Simulation summary

PBEsol with a finer k-mesh on r²SCAN+rVV10 geometries run on a shorted capacitor of polar (Pca21) HfO2 (001) between Zr-ended ZrB2(0001) electrodes, 8 cation planes thick, AlB2-type ZrB2 strained to fit the film, abrupt single-domain model, polarization counted from cubic fluorite (remark: the same calculation in HSE06 missed its lab check) finished: E_C − E_F at the interface that the polarisation points away from = 1.00 eV, electron Schottky barrier height with polarization pointing toward the interface = 0.40 eV, hole barrier height for polarization directed away from the interface = 3.35 eV, Φ_p (P pointing toward the interface) = 3.95 eV
r²SCAN ΔSCF on r²SCAN+rVV10 geometries run on clean Cu(110) surface, surface Cu atom (bonded to 7 Cu, and to C and Al of the adsorbate; 0.1 Å above the adsorbate-free surface's top heavy atom; one of 2 alike) beside the adsorbed product of the step AlMe3 → AlMe2* + Me*, coverage = 0.93/nm2 (remark: its lab check passed, but had no case like this; the product may have lower forms) finished: E_B(Cu 2p3/2) (E_F = 0, calibrated to one experimental line) = 932.73 eV, XPS chemical shift of Cu 2p3/2 from the substrate component = -0.07 eV, Cu 2p3/2 core-level shift excluding final-state screening, relative to the same line of the substrate = -0.20 eV, final-state (screening) contribution to the Cu 2p3/2 binding energy shift from the substrate line = 0.13 eV
harmonic transition-state theory on RPBE//rev-vdW-DF2 run on CH3OH(ads) → CH3O(ads) + H(ads) on Mo(110) at an O precoverage of 10.7 nm⁻², A = 1.12 nm² (remark: the layer has a lower arrangement that the search missed) finished: log10 k_f(200 °C) in s⁻¹ = 6.0, log10 k_f(300 °C) in s⁻¹ = 7.2, log10 k_f(400 °C) in s⁻¹ = 8.0
HSE06 on r²SCAN geometries run on amorphous In-Ga oxide (In:Ga = 1:2), In atom (with a share of the trapped electrons; neighbours O at 2.06, 2.13, 2.15 and 2.45 Å; nearest metal Ga at 2.82 Å; 1.82 Å from the defect) at an O vacancy (charge 0; the missing O was bonded to 2 In and 2 Ga; nearest metals Ga at 1.5 Å, In at 1.8 Å, In at 2.2 Å, Ga at 2.5 Å and Ga at 3.7 Å) (remark: such values missed their lab check, which had only other elements; a learned potential made the glass) finished: quadrupole coupling constant C_Q of ¹¹⁵In = 376 MHz, asymmetry parameter η of the electric field gradient tensor = 0.64
r²SCAN+rVV10 run on (101) face of α-cristobalite (SiO2) bearing 4.9 single silanols (≡Si–OH) per square nanometre, reaction In-O-H* + SiCl4 → In-O-SiCl3* + HCl (next cycle's ligand exchange; following O-H* + InMe3 → O-InMe2* + CH4 and then O-InMe2* + H2O → O-InMe(OH)* + CH4 and then O-InMe(OH)* + H2O → O-In(OH)2* + CH4; the grafted In is bonded to one O and one OH of the surface), simulation cell of area 1.63 nm² (remark: the starting surface has a lower form) finished: ZPE correction to the pre-reaction adsorption energy = 0.02 eV
r²SCAN+rVV10 run on otherwise H-covered Si(001)-2×1, band of the wag of SiH2 bonded to two Si (mixed with the bend of SiH bonded to Cl and two Si; one mode per cell) at the reacting site before the step Cl* + H* → HCl(g) (with one atom from each of two neighbouring top atoms that aren't dimerised (SiH-Cl and SiH-H); each site atom also has an outer H), 2.4 nm² cell (remark: not checked against measurements) finished: per-cell infrared absorption intensity for light polarized normal to the surface = 0.0 km/mol
r²SCAN on HSE06 geometries run on cubic diamond (C), V_C–Sn_C pair, charge +1, spin 1/2, about C2h symmetry, nucleus: C with 4 C at 1.51 to 1.55 Å, 1.51 Å from the atom with the most spin, mean of 2 alike finished: spin-up minus spin-down electron count in the atom's Voronoi cell = -0.001 electrons
BEEF-vdW on rev-vdW-DF2 geometries run on bare Ta(110), ordered monolayer of the sulfonic acid C12H26O3S (R-SO3H → RSO3* + ½ H2, R = dodecyl) (remark: this kind of calculation missed its lab check) finished: optimal packing density among 3.72, 4.35 and 5.21 (lowest energy per molecule) = 4.35 molecules/nm²
r²SCAN+rVV10 run on N adatom on clean ZrN(100), adsorbate loading of 0.73 per nm² finished: adsorbate charge state from Bader charge analysis (net charge, electron gain negative) = -1.42 e, ΔWF on adsorption = 0.51 eV, adsorbate spin magnetic moment from Hirshfeld partitioning (absolute value) = 0.00 μB
rev-vdW-DF2 run on atomic Cl adsorbed on Si-terminated CoSi2(111) precovered with 3.4 (EtCp) per nm², A = 1.49 nm² (remark: the layer rearranges into a lower form than its reference) finished: shortest Cl-Si distance (adsorbate Cl, surface Si) = 2.18 Å
PBEsol on HSE06 geometries run on SiO2 on (1-100) 4H-SiC, interstitial H (charge 0; spin moment 1 μB; 0.1 Å into the 4H-SiC from the interface; nearest its centre are H at 0.0 Å, C at 1.1 Å and O at 2.3 Å) in a stack (remark: atoms' shifts narrowly missed their lab check; one small model of the interface) finished: average initial-state C 1s BE shift due to the defect for 2 atoms 3.3 Å from its center = -0.04 eV
RPBE on rescaled r²SCAN geometries run on tantalum nitride Ta2N (P-3m1), free-standing 0.82 nm diameter [10-10] nanowire, wire stoichiometry Ta14N7, 21 atoms in the 1D unit cell (remark: another spin state competes) finished: highest atom-resolved magnetic moment = 0.24 μB, minimum local magnetic moment (negative if antiparallel to the largest) = -0.12 μB, sum of local magnetic moments per 21-atom cell = 0.48 μB
rev-vdW-DF2//r²SCAN+rVV10 run on InN(0001) surface with hydrogen adatoms, reaction Al(CH3)3(g) + H* → Al(CH3)2* + CH4(g) (exchange with a surface group; the molecule's C atom bonds to the surface group's H atom, and the rest of the molecule stays on the surface) at a surface In atom, H adatoms at 0.75 per surface atom, 1.30 nm² cell (remark: not checked against measurements; a carrier lies partly on the slab's underside) finished: reactant adsorption energy (negative if bound) = -0.99 eV
PBEsol run on a-Al2O3 terminated by OH at an areal density of 7.2 nm⁻², band of the bend of OH bonded to two Al (the 2nd highest in wavenumber of 3 such; one mode per cell) at the reacting site before the step O-H* + HfCl4 → O-HfCl3* + HCl, simulation cell of 1.1 nm² (remark: not checked against measurements; one small patch, and a learned potential made the glass; other bonds also changed, which the equation doesn't show) finished: per-cell infrared absorption intensity for light polarized normal to the surface = 38 km/mol
RPBE//r²SCAN+rVV10 run on ScF3(100) surface at its five-coordinated site, reaction Sc(acnac)3* → Sc vacancy + Sc(acnac)3(g) (acnac = 4-iminopent-2-en-2-olate) at a top Sc atom (originally bonded to 5 F), cell area 1.62 nm² (remark: not checked against measurements; a state may be metastable; crowded by its periodic images; includes a rearrangement of the surface; the vacancy's form may be peculiar to r2SCAN+rVV10) finished: etch product desorption energy = 0.52 eV
HSE06 run on one Cl atom replacing one O atom in amorphous In-Ga-Zn oxide (In:Ga:Zn atomic ratio 4:2:3), at an O site with original In–O bond lengths of 2.05, 2.10 and 2.11 Å (remark: a learned potential made the glass; not checked against measurements; one site in one model; includes a lasting rearrangement of the glass) finished: O vacancy filling energy relative to ½Cl2 (q = 0 empty, q = +1 filled, E_F at the CBM, negative if exothermic) = -1.68 eV, O vacancy filling energy relative to ½Cl2 (q = +2 empty, q = +1 filled, E_F at the CBM, negative if exothermic) = -2.12 eV
r²SCAN+rVV10 run on single Ta atom adsorbed on clean InP(110) (remark: this method missed its lab check on barriers; a lower site may have been missed; the adatom is metastable, as it's lower once it enters or rearranges the surface; it may sink or react before it hops; it lies within the top layers, so is no ordinary adatom) finished: surface migration energy by the hopping mechanism, easiest direction = 1.756 eV
r²SCAN+rVV10 run on β-Si3N4(0001) with 6.0 NH2 and 6.0 NH per nm², band of the C-C stretch of CH bonded to two C and Ru (mixed with the bend of CH bonded to two C and Ru; the higher in wavenumber of 2 such; one mode per cell) at the reacting site after the step Ru(chd)(CO)3 → Ru(chd)(CO)2* + CO (chd = 1,3-cyclohexadiene), 1.5 nm² cell (remark: the product may have lower forms) finished: mean internuclear distance r of the bonds taking part in the stretch = 1.424 Å, axial component of the bond's Cartesian interatomic force constant = 29.4 eV/Å², weight of the assigned motion in the band = 57 %
r²SCAN on HSE06 geometries run on c-In2O3, Ag_In, charge +1, spin 1/2, on the In site with 6 O at a mean 2.18 Å, about Ci symmetry, nucleus: O with 3 In at 2.14 to 2.20 Å and 1 Ag at 2.24 Å, 2.24 Å from the atom with the most spin, mean of 2 alike (remark: in a test radical the isotropic part was over 25% off the all-electron value) finished: isotropic hyperfine parameter a for ¹⁷O = -64.3 MHz, anisotropic ¹⁷O hyperfine coupling constant b (A∥ = a + 2b) = -39.1 MHz
HSE06 run on cubic Sc2O3 (Ia-3), Mg on Sc's site, on the Sc site with 6 O neighbours at a mean 2.12 Å, net spin 1 μB at charge 0 and 0 μB at charge -1, in a metastable form at charge 0 (remark: the same atoms are lower as another defect; the host itself traps this carrier about as well) finished: (0/1-) acceptor level above the valence band = 0.60 eV, (0/1-) acceptor level below the conduction band = 5.11 eV
r²SCAN+rVV10 run on clean Ru(0001) surface, band of the skeletal bend at C bonded to O and W (mixed with the skeletal bend at C bonded to O, two Ru and W; skeletal bend at W bonded to five C and four Ru; the lower in wavenumber of 2 such; 2 modes per cell) at the reacting site after the step W(CO)6 → W(CO)5* + CO*, simulation cell of 1.0 nm² (remark: such values missed their lab check in r2SCAN+rVV10; the product may have lower forms) finished: lowest harmonic normal-mode frequency within the band = 367 1/cm, upper end of the band's harmonic frequency range = 376 1/cm
PBEsol run on O diffusing along the Σ11 (113)[1-10] STGB of fcc Au (remark: the same calculation in r2SCAN missed its lab check) finished: energy change on segregation from the lowest-energy site in bulk Au (negative if energetically favourable) = -0.43 eV
ωB97X-D3(BJ) run on gaseous IrCp(CO)(thf)⁺, doublet, cation of: carbonyl(cyclopentadienyl)(tetrahydrofuran)iridium finished: stockholder (Hirshfeld) charge on Ir = 0.21 e, Hirshfeld fragment charge of Cp = 0.33 e, Hirshfeld fragment charge of CO = 0.07 e, Hirshfeld group charge of tetrahydrofuran = 0.38 e, Hirshfeld spin population on the Ir atom = 0.58, Hirshfeld spin population ρ_s(Cp) = 0.27
LDA run on anatase TiO2 with 4 Ti replaced by P and 1 Ti vacancy per 12 f.u., stress-free, lowest-energy arrangement identified (remark: the same calculation in r2SCAN+rVV10 missed its lab check; the rutile cell is partly reconstructed; the anatase cell is partly reconstructed; these methods wrongly put other TiO2 phases below rutile) finished: E_rel (rutile reference) = 89.6 meV per formula unit